DFT (r2SCAN) run on low quartz (silicon dioxide), B_Si–As_Si complex, charge 0 finished: Bader effective charge of an individual O atom at a distance of 0.7 Å from the defect center = -1.17 e, Bader effective charge of an individual O atom at a distance of 2.0 Å from the defect center = -1.61 e, Bader charge of one O atom 2.4 Å from the defect center (lower value of the 2 types at that distance) = -1.60 e, Bader charge on a single O atom at 2.4 Å from the defect centre, the higher of 2 distinct values there = -1.35 e, Bader effective charge of an individual O atom at a distance of 2.5 Å from the defect center = -1.60 e, Bader effective charge of an individual O atom at a distance of 2.7 Å from the defect center = -1.35 e
r²SCAN on r²SCAN+rVV10 geometries run on a-Al2O3 (7.2 OH/nm²), surface O atom (bonded to 3 Al; 2.8 Å below the surface's top heavy atom; O-Al 1.76 to 1.85 Å; one of 6 alike) (remark: one small patch, and a learned potential made the glass; the surface is metastable, as it has a lower form) finished: ground-state Bader charge of O = -1.66 e, net Bader charge of the core-ionized oxygen atom, core-hole charge included = -0.93 e, initial-state ΔBE(O 1s) range across like atoms (max − min) = 0.46 eV
r²SCAN on r²SCAN+rVV10 geometries run on hydroxylated monoclinic HfO2(-111), with 2.3 terminal OH and 2.3 bridging OH per nm², O atom (in C4H13HfN2O; bonded to H and Hf) of the adsorbed product of the step O-Hf(NMe2)3* + H2O → O-Hf(NMe2)2(OH)* + HNMe2 (earlier: Hf(NMe2)4 binds at O-H and loses NMe2 as HNMe2), coverage 0.76 per nm² (remark: the product may have lower forms) finished: ground-state Bader charge of O = -1.31 e, net Bader charge of the core-ionized oxygen atom, core-hole charge included = -0.81 e, Bader electrons gained by the adsorbate upon core-hole creation (overestimates the charge transfer) = 0.23